First-principles data

compound & space group & case & functional & remark & result & experiment \\
\hline
AlC$_3$NaSi$_2$ (110) surface & P4$_2$/mmc, No. 131 & - & r²SCAN & - & surface energy 1.06 J/m² & - \\
Cl$_2$InTl (110) surface & P2$_1$3, No. 198 & - & r²SCAN+rVV10 & - & surface energy 0.29 J/m² & - \\
In$_2$SeTe$_2$ & Cc, No. 9 & lithium interstitial & r²SCAN+rVV10 & - & volume that one added Li atom takes up 14.2 Å³; change of the cell's net moment with one Li atom added 0.00 μB & - \\
Pd$_2$PtRh$_4$ (0001) surface & R$\bar{3}$m, No. 166 & - & r²SCAN & - & adsorption energy of whole H2 in r2SCAN -0.20 eV & - \\
AgIrO$_3$ & F$\bar{4}$3m, No. 216 & - & r²SCAN & the magnetic order is undecided & magnetic moment 0.11 μB per atom & - \\
CsAlWSi2N5 & P1 & - & r²SCAN+rVV10 & - & formation energy -1.11 eV per atom & - \\
monoclinic Cu2GeS3 & Cc & - & r²SCAN+rVV10 & - & density 4.54 g/cm³; energy above competing phases 8 meV/atom; cohesive energy 4.01 eV/atom & density 4.36 g/cm³ \\
F$_{35}$Li$_6$Nb$_5$OW & P1, No. 1 & - & optB86b-vdW & - & density 3.88 g/cm³; energy above competing phases 27 meV/atom & - \\
Ag2MgSiTe4 & I-42m & face: (0 0 1) & r²SCAN+rVV10 & with most of the surface rearranged & mean surface energy of the equilibrium shape 0.40 J/m²; flatness of the equilibrium shape 1.24; elongation of the equilibrium shape 1; sphericity of the equilibrium shape 0.91; formation energy of a 5 nm particle -0.192 eV per atom; share of the equilibrium shape on {001} 20 % & - \\
I$_{12}$NiSc$_7$ & R$\bar{3}$, No. 148 & - & r²SCAN+rVV10 & the magnetic order is undecided & magnetic moment 0.00 μB per atom & - \\
kesterite-type Cu$_2$S$_4$SnZn & - & - & r²SCAN & - & density 4.60 g/cm³; energy above competing phases 2 meV/atom; cohesive energy 3.62 eV/atom & density 4.404 g/cm³ (single crystal) \\
SrPdSi & P213 & (110) surface & r²SCAN & - & work function 2.53 eV & - \\
As$_2$Ca$_4$Cs$_2$Si & P$\bar{3}$m1, No. 164 & - & r²SCAN & - & volume 36.8 Å³ per atom & - \\
H$_2$Hf$_2$N$_3$ (0001) surface & R$\bar{3}$m, No. 166 & - & rev-vdW-DF2 & - & work function 2.51 eV & - \\
beryl-type Be$_3$O$_{18}$Sc$_2$Si$_6$ & - & - & GGA-PBEsol & - & formation energy -3.00 eV per atom & - \\
In2SbSe2 & C2/m & - & HSE & - & computed band gap 1.05 eV & - \\
AgF$_3$ & P3$_2$21, No. 154 & - & r²SCAN & - & bulk modulus 23 GPa & - \\
CLuSc & C2/m, No. 12 & - & r²SCAN & - & shear modulus 45 GPa; Young's modulus 113 GPa & - \\
Cu$_4$NdP$_2$ (010) surface & Pnnm, No. 58 & - & RPBE & relaxed again to a volume 11% larger than its try's & adsorption energy of H by RPBE -0.29 eV; adsorption energy of CH3 by RPBE 0.44 eV; adsorption energy of H less that of CH3 by RPBE -0.73 eV & - \\
Bi$_2$KNaPb$_4$S$_4$Se$_4$ & P2/m, No. 10 & - & r²SCAN & - & computed band gap 1.15 eV & - \\
N$_4$SiSnZn$_2$ & Pna2$_1$, No. 33 & - & r²SCAN+rVV10 & - & bulk modulus 184 GPa & - \\
As$_2$Cd$_3$MgSe$_4$Y$_2$ & Cm, No. 8 & - & r²SCAN+rVV10 & - & shear modulus 20 GPa; Young's modulus 54 GPa & - \\
O$_6$OsRa$_2$ & Pnnm, No. 58 & - & r²SCAN & - & magnetic moment 0.00 μB per atom & - \\
Au$_3$BaCs & Pmmn, No. 59 & - & r²SCAN & - & formation energy -0.55 eV per atom & - \\
1T-MoS$_2$ & - & - & r²SCAN+D4 & - & magnetic moment 0.00 μB per atom & - \\
B$_4$C$_7$Re$_2$W$_7$ & P$\bar{6}$m2, No. 187 & - & r²SCAN & - & computed band gap 0.00 eV & - \\
Co2NiGe3 & C2/m & - & r²SCAN & - & shear modulus 93 GPa; Young's modulus 234 GPa & - \\
Ag$_{15}$Cd$_8$CuGe$_8$Se$_{32}$ & P$\bar{4}$, No. 81 & - & HSEsol & - & magnetic moment 0.00 μB per atom & - \\
K$_2$O$_6$PaSb & Fm$\bar{3}$m, No. 225 & - & r²SCAN & - & volume 14.4 Å³ per atom & - \\
GaAlP2 & I-42d & - & r²SCAN+rVV10 & - & magnetic moment 0.00 μB per atom & - \\
Co$_{28}$Ni & I$\bar{4}$3m, No. 217 & copper dissolved at low concentration & r²SCAN & - & heat of solution of Cu 0.20 eV; heat of solution of Cu at saturation 0.20 eV; change of volume by one atom of Cu 1.1 Å³; excess of the heat at saturation over that from the element 0.00 eV & - \\
NiCu2N & P4/mmm & - & r²SCAN & - & largest atomic moment 0.63 μB; magnetisation 0.19 T; size of the spin polarisation at Fermi level 47 %; lead of parallel spins over the best other order 6 meV per magnetic atom & - \\